Calculated properties

When the tungsten interstitial in m-HfO2 (charge +1, spin 1/2, about C1 symmetry, nucleus: Hf with 7 O at 2.04 to 2.26 Å, 4.94 Å from the atom with the most spin) is calculated with PBEsol on HSE06 geometries (remark: hardly checked against measurements for such a metal; the isotropic part lacks core polarization), the isotropic ¹⁷⁷Hf hyperfine coupling a is 22.1 MHz and the axial ¹⁷⁷Hf hyperfine coupling b (A∥ = a + 2b) is 1.22 MHz.